Calculations on monoclinic MnZnY<sub>2</sub>O<sub>6</sub> [P2<sub>1</sub>/c, monoclinic] with r2SCAN+U yield a G-modulus of 83.2 GPa, a Young's modulus E of 218 GPa, a Poisson ratio (ν) of 0.31, a density of 5.95 g/cm3, a hydrostatic bulk modulus of 189 GPa and a universal elastic anisotropy (A<sub>U</sub>) of 0.19.
With r2SCAN meta-GGA, we obtain for orthorhombic Pd<sub>5</sub>LaSi<sub>2</sub> [Immm, orthorhombic] a G-modulus of 53.1 GPa, a Young's modulus E of 142 GPa, a Poisson ratio (ν) of 0.33, a density of 8.88 g/cm3, a hydrostatic bulk modulus of 141 GPa and a universal elastic anisotropy (A<sub>U</sub>) of 0.53.